Computed values

When BaSrTiSnO6 (space group F-43m) is calculated with SevenNet-l3i5 (machine-learned potential) (remark: doubtful: the cell and its end members may not have kept one structure), the E_mix (ref. Ba2TiSnO6 and Sr2TiSnO6, both Fm-3m) is 5.082 meV atom⁻¹.